compound	symmetry	method	average volume per atom [Å^3/atom]
Sr₃FeSn₂O₉	#164	PBEsol	12.7